MgZnNiF6 [P-31c], temp. 600 K; r²SCAN+U; median MFP of heat-carrying phonons: 15 nm; median phonon group velocity (heat-carrying modes): 3.1 km s⁻¹; κ-weighted median phonon relaxation time: 3.7 ps
β-calcium pentafluoroaluminate, mobile electrons; HSE06 + spin-orbit coupling; thermoelectric power at 600 K and a carrier density of 1e+18 cm⁻³: -509 μV/K; thermoelectric power at 600 K and a carrier density of 1e+19 cm⁻³: -313 μV/K; thermoelectric power at 600 K and a carrier density of 1e+20 cm⁻³: -136 μV/K
manganese bismuth telluride [R-3m], temp. 300 K; r²SCAN+rVV10; κL ∥ a (within one 100 nm grain): 1.4 W/(m·K); lattice thermal conductivity along the b axis within a single 100 nm grain: 1.4 W/(m·K); phonon thermal conductivity in the c direction inside one 100 nm grain: 0.43 W/(m·K)
TbPdTl [P-62m]; r2SCAN; λep: 0.71; proportion of the total e-ph coupling strength λ carried by the three lowest-lying branches: 23 %; SC transition temperature with 4f magnetism ignored: 2.5 K; anisotropic superconducting Tc neglecting 4f magnetic moments: 3.2 K; McMillan Tc neglecting 4f magnetic moments: 2.7 K; Allen-Dynes superconducting critical temperature in the absence of 4f moments: 2.8 K
ScWN3 [P2_1/m], temp. 600 K; r2SCAN; κL ∥ a (within one 100 nm grain): 3.6 W/(m·K); lattice thermal conductivity along the b axis within a single 100 nm grain: 7.2 W/(m·K); phonon thermal conductivity in the c direction inside one 100 nm grain: 2.3 W/(m·K)
Ag2MgO4 [I4_1/a], holes in the valence band; r²SCAN + spin-orbit coupling (remark: The undoped crystal's own electrons and holes change the coefficient by 10 μV/K or more up to 10¹⁸ per cm³ at 900 K, and the second set's often at heavier doping and lower temperature too. Those values hang on the gap, and on giving electrons and holes the same relaxation time. r2SCAN usually makes a gap too narrow; The holes are so heavy that they may hop rather than move in bands, which the calculation assumes); maximum power factor divided by relaxation time at 300 K: 18 ×10¹⁰ W/(m K² s); maximum power factor divided by relaxation time at 600 K: 23 ×10¹⁰ W/(m K² s); maximum power factor divided by relaxation time at 900 K: 25 ×10¹⁰ W/(m K² s)
GdMoO4Br [P-1], temp. 300 K; r2SCAN; phonon thermal conductivity: 1.0 W/(m·K); κL (isotopically pure): 1.0 W/(m·K); κL at 100 nm grain size: 0.92 W/(m·K); thermal diffusivity of the lattice: 0.57 mm²/s; constant-volume volumetric heat capacity ρc_v: 1.83 MJ/(m³ K); heat-capacity-weighted relative anharmonic linewidth (% of phonon frequency): 4.3
chalcopyrite silver aluminum disulfide; r2SCAN; highest phonon frequency ω_max: 492 1/cm; frequency of the highest longitudinal optical (LO) mode at the Γ point: 492 1/cm; arithmetic mean of the phonon frequencies: 230 1/cm; TD derived from the average phonon frequency: 442 K; largest frequency gap in the phonon band structure: 40 1/cm; ZPE: 42.8 meV per atom
Bi2SeS2 [R-3m]; r²SCAN + spin-orbit coupling (remark: The undoped crystal's own electrons and holes change the coefficient by 10 μV/K or more up to 10¹⁹ per cm³ at 600 K and up to 10²⁰ at 900 K, and the second set's often at heavier doping and lower temperature too. Those values, of which some even have their sign reversed, hang on the gap, and on giving electrons and holes the same relaxation time. r2SCAN usually makes a gap too narrow. HSE06 gives these bands a gap of 0.62 eV); intrinsic Seebeck coefficient at 300 K: -370 μV/K; intrinsic Seebeck coefficient at 600 K: -172 μV/K; intrinsic Seebeck coefficient at 900 K: -104 μV/K
Hf2Pt2InSb [I-42d], holes in the valence band; HSE06 + spin-orbit coupling; thermoelectric power at 300 K and a carrier density of 1e+18 cm⁻³: 526 μV/K; thermoelectric power at 300 K and a carrier density of 1e+19 cm⁻³: 329 μV/K; thermoelectric power at 300 K and a carrier density of 1e+20 cm⁻³: 149 μV/K; thermoelectric power at 300 K and a carrier density of 1e+21 cm⁻³: 41 μV/K
TaRhGe [Pnma], mobile electrons; r²SCAN + spin-orbit coupling (remark: The undoped crystal's own electrons and holes change the coefficient by 10 μV/K or more up to 10²⁰ per cm³ at 300 K, up to 10²¹ at 600 K and up to 10²¹ at 900 K, and the second set's often at heavier doping and lower temperature too. Those values, of which some even have their sign reversed, hang on the overlap, and on giving electrons and holes the same relaxation time. HSE06 gives these bands no gap); thermoelectric power at 900 K and a carrier density of 1e+18 cm⁻³: 4 μV/K; thermoelectric power at 900 K and a carrier density of 1e+19 cm⁻³: 3 μV/K; thermoelectric power at 900 K and a carrier density of 1e+20 cm⁻³: 1 μV/K; thermoelectric power at 900 K and a carrier density of 1e+21 cm⁻³: -22 μV/K
GaGeO3 [P-31m]; r2SCAN; mean energy of the longitudinal polar phonons: 73 meV